Calculated properties

K2PdSi5S12 (space group P4/mbm), P-on-S substitution; r²SCAN, against HSE06's band edges; defect's donor level, below the conduction-band bottom: 2.76 eV; defect's deepest level, from the nearer band edge: 1.29 eV; defect's acceptor level, above the valence-band top: 1.29 eV; defect's classical barrier to capture: 1.55 eV
BaSi5BO2N7 (space group P1), interstitial Ar; r²SCAN, against HSE06's band edges; defect's donor level, below the conduction-band bottom: 4.33 eV; defect's acceptor level, above the valence-band top: 4.72 eV; defect's deepest level, from the nearer band edge: 1.11 eV
KZnP (space group P6_3/mmc), Be interstitial; r²SCAN, against HSE06's band edges; defect's donor level, below the conduction-band bottom: 0.51 eV; defect's acceptor level, above the valence-band top: 1.41 eV; defect's deepest level, from the nearer band edge: 0.51 eV
MgAl2SiO6 (space group R3), Cl interstitial; r²SCAN+rVV10, against HSE06's band edges; defect's donor level, below the conduction-band bottom: 4.13 eV; defect's acceptor level, above the valence-band top: 4.07 eV; defect's deepest level, from the nearer band edge: 3.87 eV
orthorhombic Sb2O3 (space group Pccn), Ni interstitial; r²SCAN, against HSE06's band edges; defect's donor level, below the conduction-band bottom: 1.00 eV; defect's deepest level, from the nearer band edge: 1.17 eV
CaInI3 (space group Pnma), interstitial H; r²SCAN, against HSE06's band edges; defect's donor level, below the conduction-band bottom: 2.21 eV; defect's acceptor level, above the valence-band top: 1.40 eV; defect's deepest level, from the nearer band edge: 1.40 eV; formation energy of interstitial H⁺ at the valence-band top: 0.74 eV
MgPTe3 (space group R-3), H interstitial; r²SCAN+rVV10, against HSE06's band edges; defect's donor level, below the conduction-band bottom: 0.98 eV; defect's acceptor level, above the valence-band top: 0.81 eV; defect's deepest level, from the nearer band edge: 0.81 eV; formation energy of interstitial H⁺ at the valence-band top, from H2 gas: 0.81 eV
Ac2MgGeO6 (space group Cmc2_1), Ru interstitial; r²SCAN, against HSE06's band edges; defect's donor level, below the conduction-band bottom: 1.86 eV; defect's deepest level, from the nearer band edge: 2.28 eV
Be2GeSiP4 (space group I-42m), interstitial H; a hydrogen-like model (on r²SCAN+rVV10's band mass) (remark: a hydrogen-like estimate); defect's donor level, below the conduction-band bottom: 0.04 eV; defect's deepest level, from the nearer band edge: 0.04 eV
hexagonal GeO2, Cu interstitial; r²SCAN, against HSE06's band edges; defect's donor level, below the conduction-band bottom: 0.23 eV; defect's deepest level, from the nearer band edge: 1.97 eV
Ca3(PO4)2 (space group R-3m), Au interstitial; r²SCAN, against HSE06's band edges; defect's donor level, below the conduction-band bottom: 2.87 eV; defect's acceptor level, above the valence-band top: 4.61 eV; defect's deepest level, from the nearer band edge: 2.87 eV
chalcopyrite Ga0.5Al0.5N, Na interstitial; a hydrogen-like model (on r²SCAN's band mass) (remark: a hydrogen-like estimate); defect's donor level, below the conduction-band bottom: 0.05 eV; defect's deepest level, from the nearer band edge: 0.05 eV
scheelite-type LuPO4, Ag interstitial; r²SCAN, against HSE06's band edges; defect's donor level, below the conduction-band bottom: 2.32 eV; defect's acceptor level, above the valence-band top: 5.54 eV; defect's deepest level, from the nearer band edge: 2.32 eV
SrYScO4 (space group Pnma), interstitial Na; r²SCAN, against HSE06's band edges; defect's donor level, below the conduction-band bottom: 0.51 eV; defect's deepest level, from the nearer band edge: 0.51 eV
RaSi5PN9 (space group Cm), Cl interstitial; r²SCAN, against HSE06's band edges; defect's donor level, below the conduction-band bottom: 2.79 eV; defect's acceptor level, above the valence-band top: 2.52 eV; defect's deepest level, from the nearer band edge: 2.52 eV
OsAs4 (space group P2_1/c), H interstitial; a hydrogen-like model (on r²SCAN+rVV10's band mass) (remark: a hydrogen-like estimate); defect's donor level, below the conduction-band bottom: 0.01 eV; defect's deepest level, from the nearer band edge: 0.01 eV
Cu3Be2B3Te8 (space group P-4), interstitial H; r²SCAN+rVV10, against HSE06's band edges; defect's donor level, below the conduction-band bottom: 1.66 eV; defect's acceptor level, above the valence-band top: 0.09 eV; defect's deepest level, from the nearer band edge: 0.09 eV; formation energy of interstitial H⁺ at the valence-band top: 1.73 eV
Cs3Ta2As4O12Cl (space group P-1), Ge-on-As substitution; r²SCAN, against HSE06's band edges; defect's donor level, below the conduction-band bottom: 2.18 eV; defect's acceptor level, above the valence-band top: 2.27 eV; defect's deepest level, from the nearer band edge: 2.18 eV
wurtzite AlN, Co interstitial; r²SCAN, against HSE06's band edges; defect's donor level, below the conduction-band bottom: 1.44 eV; defect's acceptor level, above the valence-band top: 4.66 eV; defect's deepest level, from the nearer band edge: 1.44 eV
tetragonal SrTiO3, Al-on-Ti substitution; r²SCAN, against HSE06's band edges; defect's donor level, below the conduction-band bottom: 2.89 eV; dopant acceptor level above the valence-band top: 0.49 eV; defect's deepest level, from the nearer band edge: 0.49 eV
As2S3 (space group Pmn21), P on S's site; r²SCAN+rVV10, against HSE06's band edges; defect's donor level, below the conduction-band bottom: 1.70 eV; dopant acceptor level above the valence-band top: 1.75 eV; defect's deepest level, from the nearer band edge: 1.23 eV
Cu2ZnSiSe4 (space group Pc), H interstitial; r²SCAN, against HSE06's band edges; defect's donor level, below the conduction-band bottom: 1.14 eV; defect's deepest level, from the nearer band edge: 0.87 eV; defect's acceptor level, above the valence-band top: 0.87 eV; formation energy of interstitial H⁺ at the valence-band top: 1.00 eV
dimorphite (As4S3) (space group Pnma), P-on-S substitution; r²SCAN+rVV10, against HSE06's band edges; defect's donor level, below the conduction-band bottom: 2.30 eV; dopant acceptor level above the valence-band top: 1.25 eV; defect's deepest level, from the nearer band edge: 1.25 eV
BeAl2SiN4 (space group Pna2_1), Co interstitial; r²SCAN, against HSE06's band edges; defect's donor level, below the conduction-band bottom: 2.53 eV; defect's deepest level, from the nearer band edge: 2.53 eV; defect's acceptor level, above the valence-band top: 4.61 eV